[r2SCAN+rVV10] amorphous Ge15In7Se78 (remark: a learned potential made the glass): mass density ρm = 4.447 g/cm^3, Young modulus = 15.5 GPa, average CN = 2.56, mean bond length = 2.442 Å, E_form = -0.155 eV/atom
[r2SCAN+rVV10] amorphous Sn52Ga27In11Zn10 oxide (remark: a learned potential made the glass): mass density ρm = 6.245 g/cm^3, Young modulus = 124 GPa, average coordination number of the cations = 5.35, mean bond length = 2.032 Å, E_form = -1.80 eV/atom